DFT results

monoclinic HfO2, Mo_i, net spin 2 μB at charge +2 and 1 μB at charge +1, in a metastable form at charge +1; DD-r2SCAN (remark: such values missed their lab check); vertical emission energy for recombination of a conduction band electron with the defect in charge state +2 1.54 eV; vertical photoionization energy for electron emission from charge state +1 3.38 eV
amorphous In2O3, In atom (bonded to 6 O; 3.25 Å from the defect) at interstitial H (charge -1; as H on metal; nearest metals In at 1.9 Å, In at 2.0 Å, In at 2.9 Å, In at 3.0 Å and In at 3.2 Å); LAK on r2SCAN geometries (remark: such values missed their lab check, which had only other elements; a learned potential made the glass; usually not the lowest form at this charge); quadrupole coupling constant C_Q of ¹¹⁵In -296 MHz